- Ga-Zn-O in the amorphous phase (Ga:Zn at. ratio 5:1), H atom (neighbours Ga at 1.68 Å (which has 5 O), Ga at 1.99 Å (4 O), Ga at 2.18 Å (4 O); nearest O at 2.34 and 2.38 Å) at interstitial H (charge -1; as H on metal; nearest metals Ga at 1.7 Å, Ga at 2.0 Å, Ga at 2.2 Å, Ga at 2.7 Å and Ga at 2.9 Å): r2SCAN (remark: such values missed their lab check, which had only other elements; a learned potential made the glass; usually not the lowest form at this charge; the sign means little, as η is near 1) NQCC C_Q for ²H -0.038 MHz, quadrupolar asymmetry parameter ηQ 0.89
- model of the nitrided Si(110)–SiO2 interface, Si atom (bonded to 3 O at 1.61 to 1.64 Å and 1 Si at 2.39 Å; 1.5 Å into the amorphous SiO2 from the interface) in a stack: PBEsol ΔSCF on HSE06 geometries (remark: atoms' shifts narrowly missed their lab check; one small model of the interface; the frozen core made Si's shifts 12% too large in test molecules; includes this model's interface dipole) core-level shift (CLS) of Si 2p from its mean binding energy at interior sites of the silicon layer 2.33 eV, initial-state contribution to the Si 2p core-level shift relative to the mean line inside the Si 1.12 eV, Si 2p final-state shift vs. the mean BE inside the Si layer 1.21 eV
- gaseous RuMeF3, name: trifluoro(methyl)ruthenium: ωB97M-V//ωB97X-D3(BJ) Ru 4d weight in the excess-electron MO of the relaxed anion 77 %, Ru 5s weight in the excess-electron MO of the relaxed anion 13 %, F 2p weight in the excess-electron MO of the relaxed anion 4 %, C 2p weight in the excess-electron MO of the relaxed anion 4 %, root-mean-square (RMS) radius of the orbital occupied by the extra electron in the geometry-optimized anion 1.2 angstrom
- amorphous WO3 with 4.1 × 10¹⁴ OH/cm² (model of W native oxide), reaction Ru(tmm)(CO)3 → Ru(tmm)(CO)2* + CO (Ru(tmm)(CO)3 = tricarbonyl(trimethylenemethane)ruthenium), surface cell area 1.46 nm²: r2SCAN+rVV10 (remark: one patch of a glass that a learned potential made) dTS(Ru–O) of the bond formed in the reaction 2.57 angstrom, dTS(Ru–C) of the bond cleaved in the reaction 2.74 angstrom, TS imaginary frequency (lower bound) 108 cm^-1
- NH2/NH-terminated amorphous Si3N4 (4.3 NH2/nm², 4.3 NH/nm²), reaction [C5H9O2]* + Mo(CO)6 → [C5H9O2]Mo(CO)5* + CO at a full inhibitor layer of pivalic acid (bound by tBuCOOH + NH2* → C5H9O2* + NH3; 3.4 per nm²), surface cell area 1.16 nm², p = 10 Pa: transition-state theory on optB88-vdW//r2SCAN+rVV10 (remark: not checked against measurements; from a constrained structure, not a true saddle; its edge-sharing tetrahedra may be unusually reactive; one patch of a glass that a learned potential made; the slab has a lower form; with estimated vibrations) activation energy for reaction out of the adsorbed state from the Arrhenius equation at 250 °C 1.73 eV, base-10 logarithm of the unimolecular rate constant from the adsorbed state in s⁻¹ at 250 °C -4.4, log10 of the backward rate constant (s⁻¹) at 250 °C 12.5, base-10 logarithm of the reactive sticking coefficient, 250 °C -17.1
- Ru2Al3 (I4/mmm), interstitial N, most stable site, N next to 2 Al and 4 Ru, N taken from NH3 with release of H2: RPBE on rescaled r2SCAN geometries (remark: not checked against measurements) dissolution energy neglecting zero-point vibrations 1.72 eV, energy of solution corrected for zero-point vibrations using r2SCAN frequencies 1.32 eV
- unsupported 8-cation-layer slab model of the (0001) surface of α-Al2O3 (corundum, R-3c), indexed to lattice parameters 4.8, 4.8 and 13.0 Å, clean slab with relaxed in-plane lattice vectors, areas of the bulk-truncated slab: one-shot HSE06 on r2SCAN+rVV10 orbitals and geometries (remark: not checked against measurements; the k-mesh can miss a band edge) two-surface average ionization energy (IE) 7.65 eV, electron affinity E_vac − EC (avg. of both sides) 1.23 eV, calculated energy band gap (counting any surface states) 6.4 eV
- reduced-density amorphous InGaZnO4 (ρ = 5.24 g cm⁻³), O atom (bonded to 2 In, 1 Ga and 1 Zn; 3.32 Å from the defect) at interstitial H (charge -1; as a hydroxyl; nearest metals Ga at 2.5 Å, In at 2.6 Å, In at 2.9 Å, Ga at 2.9 Å and In at 3.0 Å): r2SCAN (remark: such values missed their lab check; a learned potential made the glass; metals trap two of the electrons, and in HSE06 such forms are almost never as stable as charge +1; includes a lasting rearrangement of the glass) ¹⁷O quadrupole coupling C_Q (eQV_zz/h) 2.22 MHz, quadrupolar asymmetry parameter ηQ 0.22